Simulation summary

GaPbIO₆ (P312) by HSE06 → formation energy -1.02 eV per atom
In3PAsSb (Pm) by vdW-DF-C09 (remark: doubtful: it includes the strain energy of another functional's geometry) → formation energy -0.11 eV per atom